Relaxed structures from a DFT study of Ti(NMe2)4 adsorbed on GaN(0001), with NH2 on three in four of the top Ga atoms and NH3 on the rest

They can include metastable forms and reference structures, such as a clean host or a free molecule. Learned potentials proposed many of the starting structures, and made any amorphous part.

A slab (C8Ga48H60N64Ti), relaxed in r2SCAN+rVV10 with the first 57 atoms held:
181
Lattice="11.0056 0 0 -5.5028 9.5311 0 0 0 36" pbc="T T F"
H 1.828 0.011 5
H -0.904 1.588 5
H 1.828 3.165 5
H 7.331 3.188 5
H 4.598 4.766 5
H 7.33 6.342 5
H 1.827 6.365 5
H -0.904 7.942 5
H 1.828 9.52 5
N 7.339 0.003 6.02
N 4.586 1.588 5.954
N 10.085 1.588 6.02
N 1.836 3.18 6.02
N 7.339 3.174 6.02
N -0.917 4.766 5.954
N 4.582 4.766 6.02
N -3.667 6.357 6.02
N 1.836 6.351 6.02
N -0.921 7.942 6.02
N 4.586 7.943 5.954
N -3.667 9.528 6.02
Ga 3.708 0.068 6.603
Ga 0.917 1.588 6.64
Ga 6.341 1.589 6.604
Ga 3.708 3.109 6.603
Ga -1.795 3.245 6.604
Ga 0.839 4.766 6.603
Ga 6.42 4.766 6.64
Ga -1.795 6.286 6.603
Ga 3.708 6.422 6.603
Ga 0.917 7.943 6.64
Ga 6.342 7.943 6.603
Ga 3.708 9.463 6.604
N 3.668 0 8.56
N 9.171 0 8.56
N 0.917 1.589 8.56
N 6.42 1.589 8.56
N -1.834 3.177 8.56
N 3.668 3.177 8.56
N 0.917 4.766 8.56
N 6.42 4.766 8.56
N -1.834 6.354 8.56
N 3.668 6.354 8.56
N -4.586 7.943 8.56
N 0.917 7.943 8.56
Ga 1.834 0 9.198
Ga 7.337 0 9.198
Ga -0.917 1.589 9.198
Ga 4.586 1.589 9.198
Ga 1.834 3.177 9.198
Ga 7.337 3.177 9.198
Ga -0.917 4.766 9.198
Ga 4.586 4.766 9.198
Ga -3.668 6.354 9.198
Ga 1.834 6.354 9.198
Ga -0.917 7.943 9.198
Ga 4.586 7.943 9.198
N 1.836 0.004 11.144
N -0.912 1.586 11.137
N 4.586 1.587 11.146
N 1.83 3.173 11.136
N 7.337 3.184 11.138
N -0.92 4.768 11.146
N 4.593 4.765 11.135
N 1.832 6.362 11.137
N 7.335 6.355 11.145
N -0.915 7.941 11.144
N 4.587 7.945 11.146
N 1.829 9.529 11.138
Ga 9.164 0.005 11.782
Ga 0.916 1.588 11.803
Ga 6.427 1.593 11.782
Ga 3.665 3.183 11.776
Ga 9.172 3.17 11.782
Ga 0.923 4.768 11.774
Ga 6.421 4.767 11.803
Ga 3.668 6.349 11.776
Ga -1.839 6.358 11.795
Ga -4.581 7.947 11.79
Ga 0.915 7.945 11.804
Ga -1.832 9.526 11.791
N 9.157 0.006 13.724
N 0.917 1.588 13.741
N 6.432 1.601 13.722
N 3.663 3.187 13.714
N 9.177 3.163 13.723
N 0.926 4.769 13.711
N 6.422 4.77 13.743
N 3.668 6.345 13.713
N 0.914 7.946 13.744
N -4.583 7.954 13.743
N -1.824 9.525 13.745
N -1.844 6.354 13.751
Ga 4.59 1.603 14.285
Ga -0.908 4.756 14.286
Ga 4.572 7.942 14.283
Ga 1.845 0.015 14.4
Ga 7.324 0.004 14.398
Ga -0.911 1.577 14.401
Ga 1.832 3.183 14.388
Ga 7.347 3.191 14.394
Ga 4.586 4.762 14.396
Ga 1.839 6.356 14.384
Ga 7.32 6.357 14.408
Ga -0.909 7.932 14.416
N 7.187 0.089 16.312
N 1.977 0.165 16.299
N 10.1 1.414 16.317
N 4.658 1.687 16.274
N 1.731 3.195 16.3
N 7.484 3.28 16.307
N -0.855 4.661 16.278
N 4.622 4.664 16.31
N 1.903 6.427 16.295
N 7.116 6.407 16.312
N -0.855 7.731 16.318
N 4.465 7.937 16.275
H 4.704 2.689 16.543
H -0.009 4.117 16.541
H 3.571 7.473 16.529
H 5.508 1.175 16.567
H 1.837 2.211 16.562
H -1.723 4.192 16.587
H 5.41 5.253 16.593
H 1.005 6.834 16.57
H 5.252 7.399 16.648
H 4.488 8.92 16.592
H 8.063 0.424 16.704
H 3.817 1.268 16.674
H -0.068 1.858 16.685
H 9.349 1.978 16.707
H 7.388 2.341 16.685
H 2.557 3.631 16.702
H 6.669 3.764 16.675
H 3.819 5.145 16.706
H 1.866 5.49 16.687
H -0.782 5.611 16.652
H -3.648 7.308 16.707
H -1.747 7.451 16.709
H 1.598 8.684 16.698
H -2.837 9.077 16.709
H 1.114 0.072 16.821
H 7.614 5.691 16.83
H -0.507 8.502 16.879
H 6.451 1.312 18.587
H 2.523 1.697 18.559
H 0.438 6.317 18.648
H 2.534 7.58 18.636
H -3.482 8.811 18.955
H 6.42 2.997 19.143
H 7.913 2.04 19.253
H 3.972 2.402 19.302
C 6.818 1.994 19.366
C 3.146 1.706 19.465
C 0.245 6.723 19.65
C 2.282 7.983 19.628
H 2.713 8.982 19.718
N 3.635 0.382 19.784
H -0.839 6.772 19.782
N 0.848 8.025 19.825
C -2.956 8.97 19.91
H 2.517 2.113 20.274
H -2.599 7.998 20.26
H 0.637 5.996 20.379
H 2.771 7.335 20.372
H -3.711 9.321 20.633
Ti -0.143 9.496 20.563
N 6.428 1.527 20.676
H 6.598 3.379 21.667
C 6.935 2.335 21.753
H 8.035 2.351 21.76
N -0.511 8.96 22.358
H 3.452 0.845 22.532
H 0.934 7.455 22.509
H 6.593 1.941 22.71
C 3.939 0.065 23.121
C 0.15 7.918 23.108
H -0.556 7.133 23.42
H -2.333 8.874 23.434
H 4.336 0.531 24.036
H 0.611 8.317 24.025

A slab (C8Ga48H60N64Ti), relaxed in r2SCAN+rVV10 with the first 57 atoms held:
181
Lattice="11.0056 0 0 -5.5028 9.5311 0 0 0 36" pbc="T T F"
H 1.828 0.011 5
H -0.904 1.588 5
H 1.828 3.165 5
H 7.331 3.188 5
H 4.598 4.766 5
H 7.33 6.342 5
H 1.827 6.365 5
H -0.904 7.942 5
H 1.828 9.52 5
N 7.339 0.003 6.02
N 4.586 1.588 5.954
N 10.085 1.588 6.02
N 1.836 3.18 6.02
N 7.339 3.174 6.02
N -0.917 4.766 5.954
N 4.582 4.766 6.02
N -3.667 6.357 6.02
N 1.836 6.351 6.02
N -0.921 7.942 6.02
N 4.586 7.943 5.954
N -3.667 9.528 6.02
Ga 3.708 0.068 6.603
Ga 0.917 1.588 6.64
Ga 6.341 1.589 6.604
Ga 3.708 3.109 6.603
Ga -1.795 3.245 6.604
Ga 0.839 4.766 6.603
Ga 6.42 4.766 6.64
Ga -1.795 6.286 6.603
Ga 3.708 6.422 6.603
Ga 0.917 7.943 6.64
Ga 6.342 7.943 6.603
Ga 3.708 9.463 6.604
N 3.668 0 8.56
N 9.171 0 8.56
N 0.917 1.589 8.56
N 6.42 1.589 8.56
N -1.834 3.177 8.56
N 3.668 3.177 8.56
N 0.917 4.766 8.56
N 6.42 4.766 8.56
N -1.834 6.354 8.56
N 3.668 6.354 8.56
N -4.586 7.943 8.56
N 0.917 7.943 8.56
Ga 1.834 0 9.198
Ga 7.337 0 9.198
Ga -0.917 1.589 9.198
Ga 4.586 1.589 9.198
Ga 1.834 3.177 9.198
Ga 7.337 3.177 9.198
Ga -0.917 4.766 9.198
Ga 4.586 4.766 9.198
Ga -3.668 6.354 9.198
Ga 1.834 6.354 9.198
Ga -0.917 7.943 9.198
Ga 4.586 7.943 9.198
N 1.835 0.004 11.144
N -0.911 1.587 11.137
N 4.586 1.588 11.146
N 1.831 3.172 11.137
N 7.337 3.184 11.137
N -0.919 4.767 11.147
N 4.592 4.765 11.137
N 1.832 6.361 11.136
N 7.334 6.354 11.144
N -0.915 7.941 11.143
N 4.587 7.944 11.146
N 1.829 9.53 11.138
Ga 9.166 0.005 11.78
Ga 0.917 1.588 11.805
Ga 6.426 1.595 11.781
Ga 3.665 3.183 11.778
Ga 9.171 3.169 11.781
Ga 0.923 4.767 11.776
Ga 6.421 4.767 11.805
Ga 3.666 6.349 11.778
Ga -1.84 6.357 11.792
Ga -4.581 7.947 11.792
Ga 0.916 7.944 11.802
Ga -1.833 9.527 11.79
N 9.159 0.007 13.722
N 0.919 1.587 13.745
N 6.43 1.603 13.722
N 3.662 3.186 13.717
N 9.174 3.162 13.722
N 0.927 4.769 13.713
N 6.422 4.769 13.745
N 3.664 6.345 13.717
N -1.844 6.354 13.745
N 0.917 7.945 13.741
N -4.584 7.954 13.745
N -1.824 9.525 13.742
Ga 4.59 1.603 14.287
Ga -0.91 4.755 14.28
Ga 4.571 7.942 14.285
Ga 1.849 0.012 14.406
Ga 7.325 0.006 14.389
Ga -0.911 1.577 14.4
Ga 1.831 3.181 14.394
Ga 7.346 3.19 14.401
Ga 4.585 4.763 14.397
Ga 1.836 6.356 14.394
Ga 7.321 6.358 14.408
Ga -0.906 7.932 14.406
N 7.185 0.079 16.3
N 1.952 0.181 16.302
N 10.1 1.429 16.318
N 4.639 1.686 16.28
N 1.733 3.204 16.308
N 7.476 3.274 16.317
N -0.856 4.672 16.268
N 4.617 4.668 16.311
N 1.894 6.432 16.308
N 7.117 6.405 16.31
N -0.868 7.734 16.308
N 4.456 7.934 16.277
H 4.684 2.688 16.548
H -0.007 4.138 16.538
H 3.56 7.474 16.535
H 5.481 1.172 16.589
H 1.842 2.223 16.58
H -1.72 4.201 16.587
H 5.411 5.25 16.591
H -0.791 5.63 16.625
H 0.994 6.825 16.595
H 4.487 8.916 16.597
H 8.058 0.419 16.696
H 3.784 1.268 16.656
H -0.083 1.903 16.682
H 9.332 1.976 16.7
H 7.363 2.338 16.699
H 2.561 3.645 16.699
H 6.669 3.773 16.683
H 3.819 5.16 16.703
H 1.871 5.494 16.7
H -3.679 7.309 16.716
H 5.24 7.394 16.651
H -1.792 7.52 16.665
H 1.614 8.663 16.662
H 1.057 0.17 16.779
H 7.625 5.701 16.834
H -2.93 9.086 16.799
H -0.511 8.513 16.852
H -1.245 6.572 18.612
H -4.805 8.543 18.596
H 6.506 0.98 18.681
H 1.779 1.27 18.806
H 1.899 8.214 18.778
H -2.307 5.239 19.116
H -0.551 5.131 19.36
C -1.411 5.819 19.395
H -4.068 7.171 19.446
C -4.293 8.237 19.521
C 6.045 0.806 19.664
H 5.147 1.426 19.726
N -3.09 9.007 19.744
C 2.13 0.896 19.779
C 1.408 8.106 19.756
H 1.153 7.053 19.887
N 0.227 8.938 19.859
H 3.022 1.468 20.049
H 5.981 8.374 20.335
H 6.752 1.168 20.427
H 1.353 1.132 20.524
H 2.154 8.373 20.522
Ti -1.463 8.347 20.56
N -1.547 6.455 20.684
H -2.615 4.907 21.637
H -0.86 4.836 21.848
C -1.715 5.525 21.771
N -1.502 9.001 22.353
H -3.588 8.803 22.468
H 0.554 9.337 22.561
H -1.804 6.064 22.714
C -2.746 9.133 23.08
C -0.368 9.438 23.135
H 2.572 0.644 23.381
H 5.033 0.96 23.441
H -2.739 8.527 23.999
H -0.265 8.845 24.055

A slab (C8Ga48H60N64Ti), relaxed in r2SCAN+rVV10 with the first 57 atoms held:
181
Lattice="11.0056 0 0 -5.5028 9.5311 0 0 0 36" pbc="T T F"
H 1.828 0.011 5
H -0.904 1.588 5
H 1.828 3.165 5
H 7.331 3.188 5
H 4.598 4.766 5
H 7.33 6.342 5
H 1.827 6.365 5
H -0.904 7.942 5
H 1.828 9.52 5
N 7.339 0.003 6.02
N 4.586 1.588 5.954
N 10.085 1.588 6.02
N 1.836 3.18 6.02
N 7.339 3.174 6.02
N -0.917 4.766 5.954
N 4.582 4.766 6.02
N -3.667 6.357 6.02
N 1.836 6.351 6.02
N -0.921 7.942 6.02
N 4.586 7.943 5.954
N -3.667 9.528 6.02
Ga 3.708 0.068 6.603
Ga 0.917 1.588 6.64
Ga 6.341 1.589 6.604
Ga 3.708 3.109 6.603
Ga -1.795 3.245 6.604
Ga 0.839 4.766 6.603
Ga 6.42 4.766 6.64
Ga -1.795 6.286 6.603
Ga 3.708 6.422 6.603
Ga 0.917 7.943 6.64
Ga 6.342 7.943 6.603
Ga 3.708 9.463 6.604
N 3.668 0 8.56
N 9.171 0 8.56
N 0.917 1.589 8.56
N 6.42 1.589 8.56
N -1.834 3.177 8.56
N 3.668 3.177 8.56
N 0.917 4.766 8.56
N 6.42 4.766 8.56
N -1.834 6.354 8.56
N 3.668 6.354 8.56
N -4.586 7.943 8.56
N 0.917 7.943 8.56
Ga 1.834 0 9.198
Ga 7.337 0 9.198
Ga -0.917 1.589 9.198
Ga 4.586 1.589 9.198
Ga 1.834 3.177 9.198
Ga 7.337 3.177 9.198
Ga -0.917 4.766 9.198
Ga 4.586 4.766 9.198
Ga -3.668 6.354 9.198
Ga 1.834 6.354 9.198
Ga -0.917 7.943 9.198
Ga 4.586 7.943 9.198
N 1.834 0.002 11.145
N -0.914 1.584 11.138
N 4.585 1.586 11.146
N 1.83 3.171 11.135
N 7.336 3.182 11.138
N -0.921 4.765 11.146
N 4.591 4.764 11.136
N 1.831 6.359 11.136
N 7.333 6.353 11.144
N -0.917 7.939 11.144
N 4.586 7.944 11.146
N 1.829 9.528 11.138
Ga 9.164 0.003 11.785
Ga 0.914 1.587 11.803
Ga 6.426 1.592 11.782
Ga 3.664 3.181 11.777
Ga 9.17 3.167 11.782
Ga 0.922 4.765 11.775
Ga 6.42 4.765 11.804
Ga 3.667 6.349 11.776
Ga -1.84 6.355 11.791
Ga -4.583 7.945 11.792
Ga 0.915 7.944 11.801
Ga -1.834 9.525 11.791
N 9.155 0.001 13.728
N 0.913 1.587 13.741
N 6.429 1.598 13.723
N 3.66 3.183 13.714
N 9.174 3.159 13.724
N 0.925 4.763 13.711
N 6.42 4.766 13.743
N -1.845 6.348 13.745
N 3.665 6.345 13.713
N 0.912 7.945 13.739
N -4.587 7.951 13.746
N -1.827 9.523 13.745
Ga 4.589 1.601 14.286
Ga -0.909 4.751 14.285
Ga 4.571 7.937 14.296
Ga 1.84 0.014 14.398
Ga 7.321 0.002 14.399
Ga 10.091 1.573 14.403
Ga 1.83 3.177 14.393
Ga 7.344 3.187 14.396
Ga 4.581 4.761 14.392
Ga 1.835 6.355 14.379
Ga 7.32 6.356 14.407
Ga -0.911 7.926 14.405
N 7.171 0.07 16.314
N 1.98 0.158 16.299
N 10.094 1.41 16.318
N 4.64 1.694 16.28
N 1.736 3.194 16.308
N 7.477 3.267 16.311
N -0.855 4.653 16.279
N 4.622 4.669 16.303
N 1.887 6.42 16.289
N 7.133 6.375 16.309
N -0.857 7.722 16.307
N 4.454 7.937 16.29
H 4.688 2.699 16.541
H -0.006 4.112 16.54
H 3.56 7.472 16.542
H 5.48 1.178 16.591
H 1.835 2.215 16.588
H -1.72 4.178 16.588
H 5.419 5.257 16.565
H 0.98 6.806 16.568
H 4.467 8.922 16.603
H 8.037 0.428 16.711
H 3.781 1.282 16.655
H -0.069 1.839 16.691
H 9.348 1.98 16.708
H 7.366 2.333 16.698
H 2.566 3.633 16.698
H 6.667 3.766 16.671
H 3.831 5.157 16.714
H 1.867 5.478 16.667
H -0.787 5.601 16.656
H 5.226 7.41 16.702
H -1.754 7.46 16.697
H 1.624 8.65 16.671
H -2.852 9.025 16.667
H 1.114 0.035 16.814
H 7.652 5.664 16.811
H -3.687 7.268 16.75
H -0.503 8.512 16.837
H 6.281 5.172 18.621
H 2.377 7.522 18.563
H 2.527 5.103 18.742
H -2.645 8.45 18.678
H 0.926 0.472 19.03
H 6.13 3.524 19.237
H 7.713 4.329 19.235
C 6.636 4.488 19.404
H -2.712 6.831 19.407
C 2.861 7.613 19.545
C -2.956 7.883 19.571
H 3.426 8.549 19.555
C 3.01 5.227 19.721
N 3.725 6.481 19.809
N -4.363 8.053 19.846
H 3.687 4.384 19.875
C -4.713 9.452 19.973
H 10.752 0.039 20.277
H 2.063 7.696 20.3
H -2.326 8.25 20.398
H 2.21 5.163 20.477
Ti 5.466 6.699 20.584
H 1.41 0.424 20.733
N 6.359 5.032 20.713
H 6.27 3.201 21.753
H 7.857 3.984 21.765
C 6.774 4.179 21.796
N 5.103 7.237 22.379
H 3.098 6.648 22.466
H -3.939 7.94 22.619
H 6.535 4.645 22.752
C 3.857 7.11 23.097
C 6.136 7.853 23.184
H 3.48 8.09 23.428
H 5.845 8.861 23.516
H 3.975 6.491 23.999
H 6.345 7.263 24.089

A slab (C8Ga48H60N64Ti), relaxed in r2SCAN+rVV10 with the first 57 atoms held:
181
Lattice="11.0056 0 0 -5.5028 9.5311 0 0 0 36" pbc="T T F"
H 1.828 0.011 5
H -0.904 1.588 5
H 1.828 3.165 5
H 7.331 3.188 5
H 4.598 4.766 5
H 7.33 6.342 5
H 1.827 6.365 5
H -0.904 7.942 5
H 1.828 9.52 5
N 7.339 0.003 6.02
N 4.586 1.588 5.954
N 10.085 1.588 6.02
N 1.836 3.18 6.02
N 7.339 3.174 6.02
N -0.917 4.766 5.954
N 4.582 4.766 6.02
N -3.667 6.357 6.02
N 1.836 6.351 6.02
N -0.921 7.942 6.02
N 4.586 7.943 5.954
N -3.667 9.528 6.02
Ga 3.708 0.068 6.603
Ga 0.917 1.588 6.64
Ga 6.341 1.589 6.604
Ga 3.708 3.109 6.603
Ga -1.795 3.245 6.604
Ga 0.839 4.766 6.603
Ga 6.42 4.766 6.64
Ga -1.795 6.286 6.603
Ga 3.708 6.422 6.603
Ga 0.917 7.943 6.64
Ga 6.342 7.943 6.603
Ga 3.708 9.463 6.604
N 3.668 0 8.56
N 9.171 0 8.56
N 0.917 1.589 8.56
N 6.42 1.589 8.56
N -1.834 3.177 8.56
N 3.668 3.177 8.56
N 0.917 4.766 8.56
N 6.42 4.766 8.56
N -1.834 6.354 8.56
N 3.668 6.354 8.56
N -4.586 7.943 8.56
N 0.917 7.943 8.56
Ga 1.834 0 9.198
Ga 7.337 0 9.198
Ga -0.917 1.589 9.198
Ga 4.586 1.589 9.198
Ga 1.834 3.177 9.198
Ga 7.337 3.177 9.198
Ga -0.917 4.766 9.198
Ga 4.586 4.766 9.198
Ga -3.668 6.354 9.198
Ga 1.834 6.354 9.198
Ga -0.917 7.943 9.198
Ga 4.586 7.943 9.198
N 1.835 0.003 11.144
N -0.911 1.586 11.137
N 4.586 1.587 11.146
N 1.83 3.171 11.137
N 7.337 3.184 11.137
N -0.919 4.766 11.147
N 4.593 4.764 11.137
N 1.831 6.359 11.136
N 7.333 6.354 11.144
N -0.915 7.94 11.144
N 4.588 7.943 11.147
N 1.829 9.529 11.137
Ga 9.165 0.005 11.779
Ga 0.917 1.587 11.807
Ga 6.427 1.594 11.78
Ga 3.664 3.182 11.777
Ga 9.17 3.168 11.781
Ga 0.923 4.766 11.777
Ga 6.421 4.767 11.807
Ga 3.666 6.347 11.776
Ga -1.841 6.356 11.791
Ga -4.58 7.947 11.793
Ga 0.917 7.943 11.802
Ga -1.834 9.525 11.791
N 9.157 0.007 13.719
N 0.919 1.584 13.748
N 6.431 1.601 13.721
N 3.661 3.185 13.716
N 9.173 3.16 13.723
N 0.927 4.766 13.715
N 6.422 4.769 13.747
N 3.663 6.343 13.714
N -1.846 6.351 13.743
N 0.917 7.944 13.741
N -4.582 7.955 13.747
N -1.826 9.524 13.744
Ga 4.591 1.601 14.281
Ga -0.91 4.753 14.28
Ga 4.57 7.941 14.275
Ga 1.847 0.012 14.416
Ga 7.325 0.004 14.392
Ga 10.094 1.575 14.399
Ga 1.831 3.179 14.397
Ga 7.345 3.188 14.401
Ga 4.584 4.762 14.395
Ga 1.836 6.355 14.394
Ga 7.321 6.359 14.413
Ga -0.908 7.928 14.401
N 7.184 0.074 16.305
N 1.974 0.17 16.318
N 10.097 1.421 16.315
N 4.639 1.682 16.272
N 1.735 3.198 16.311
N 7.471 3.272 16.318
N -0.854 4.666 16.267
N 4.613 4.667 16.31
N 1.894 6.431 16.31
N 7.116 6.394 16.313
N -0.871 7.717 16.301
N 4.452 7.941 16.261
H 4.679 2.684 16.543
H -0.008 4.127 16.535
H 3.562 7.476 16.529
H 5.484 1.171 16.579
H 3.783 1.258 16.639
H 1.845 2.219 16.592
H -1.72 4.201 16.587
H 5.407 5.25 16.587
H -0.783 5.622 16.627
H 0.992 6.825 16.59
H 5.244 7.412 16.634
H 4.476 8.928 16.569
H 8.049 0.435 16.7
H -0.077 1.876 16.682
H 9.339 1.98 16.701
H 7.367 2.335 16.702
H 2.56 3.644 16.702
H 6.656 3.761 16.68
H 3.816 5.16 16.702
H 1.868 5.493 16.701
H -1.792 7.482 16.652
H 1.634 8.658 16.671
H 1.093 0.135 16.82
H 7.58 5.659 16.835
H -3.688 7.276 16.768
H -0.533 8.507 16.84
H -2.899 9.048 16.767
H -1.771 6.366 18.599
H 5.438 8.954 18.603
H 0.407 9.511 18.625
H 5.496 6.492 18.726
H 4.005 1.59 19.058
H -2.075 4.715 19.168
H -0.428 5.388 19.198
C -1.49 5.629 19.364
H 0.325 7.906 19.369
C 0.128 8.966 19.539
H 1.086 0.363 19.552
C -5.039 8.996 19.566
C 5.96 6.606 19.717
N -4.247 7.811 19.801
H 6.574 5.722 19.9
N -1.256 9.184 19.898
C 3.941 1.062 20.022
H 5.194 9.13 20.341
H 0.81 9.316 20.331
H 2.932 1.212 20.415
H 5.142 6.611 20.455
Ti -2.499 7.897 20.61
H 4.638 1.564 20.712
N -1.73 6.163 20.683
H -1.956 4.317 21.678
H -0.316 4.984 21.709
C -1.382 5.255 21.745
N -2.819 8.421 22.419
H 6.188 7.8 22.504
H -1.589 5.714 22.711
H -0.873 9.166 22.663
C -4.064 8.269 23.137
C -1.801 9.056 23.227
H -4.456 9.24 23.476
H 3.386 0.524 23.564
H -3.936 7.644 24.034
H -1.58 8.466 24.13

The free adsorbate (C8H24N4Ti), relaxed in r2SCAN+rVV10:
37
C8H24N4Ti
Ti -0.001 0.015 -0.009
C -2.781 -0.603 -0.54
N -1.713 0.334 -0.809
C -2.149 1.445 -1.619
H -3.63 -0.118 -0.035
H -3.168 -1.056 -1.465
H -2.431 -1.414 0.106
H -2.525 1.109 -2.597
H -1.326 2.14 -1.793
H -2.965 2.004 -1.135
C 0.361 -1.596 2.546
N -0.222 -0.495 1.82
C -1.161 0.261 2.621
H -0.408 -2.3 2.901
H 1.054 -2.146 1.91
H 0.91 -1.247 3.433
H -1.599 1.076 2.037
H -0.674 0.706 3.502
H -1.985 -0.37 2.988
C 2.335 -1.536 -0.842
N 0.896 -1.413 -0.917
C 0.307 -2.415 -1.772
H 2.757 -0.755 -0.204
H 2.804 -1.453 -1.835
H 2.635 -2.509 -0.423
H -0.776 -2.292 -1.82
H 0.699 -2.354 -2.799
H 0.519 -3.432 -1.407
C 1.538 2.462 0.985
N 1.062 1.6 -0.068
C 1.554 1.986 -1.373
H 1.152 2.131 1.949
H 2.638 2.462 1.041
H 1.224 3.504 0.827
H 1.198 1.292 -2.141
H 1.218 2.995 -1.654
H 2.654 1.984 -1.41
